Simulation summary

ReSSe (space group R3m) by DFT-LDA → density of electronic states g(E) within roughly 0.2 eV on either side of the Fermi level 0.678 states/eV per atom, ⟨v_F⟩ 3.583 10⁵ m/s
MoW7 (space group P-4m2) by PET-MAD-S 1.6 (machine-learned potential) → average volume per atom 16.1 Å³/atom
Sr2WTeO8 (space group I-4) by LAK → average volume per atom 15.1 Å³/atom
CdBaPF (space group P4/nmm) by GW (G₀W₀@PBE) → computed direct gap E_g,dir 1.861 eV
CuAgNaF4 (space group Pc) by SevenNet-l3i5 (machine-learned potential) → Hill shear modulus 10.83 GPa, Hill-averaged Young's modulus 29.89 GPa, ν_H 0.380, polycrystalline longitudinal sound velocity 3.464 km/s, transverse elastic wave velocity in the polycrystal 1.524 km/s, Debye temperature Θ_D from the average sound velocity 213.8 K
potassium metasilicate (K2SiO3) (space group C2/c) by GGA-PBE → mean distance d_avg of the 3 nearest atoms from the Si site 1.587 Å
VW3CN3 (space group P3m1) by GGA-PBEsol → density 13.93 g/cm3, ⟨d_NN⟩ 2.146 Å, a 2.842 Å, c lattice constant 11.19 Å, mean distance d_avg of the 6 nearest atoms from the V site 2.118 Å
IrRu5 (space group P-6m2), +2.4% [1-100] uniaxial strain by DFT-LDA → average volume per atom 13.4 Å³/atom